Simulation summary

Crystal; System; Functional; Remark; Ir 4f7/2 core-level binding energy relative to E_F (calibrated against one experimental peak) [eV]; Ir 4f7/2 relative binding energy (substrate line set to zero) [eV]
Ir(111) slab with a p(2×2) array of O adatoms in threefold fcc positions (¼ monolayer); "surface Ir atom (bonded to 9 Ir, and to Cl of the adsorbate; 1.2 Å below the adsorbate-free surface's top heavy atom) beside intact adsorbed SiMe3Cl, at a coverage of 0.98/nm²"; RPBE ΔSCF on r2SCAN+rVV10 geometries; "its lab check passed, but had no case like this; at best metastable, as a reacted form is lower"; 60.34; -0.47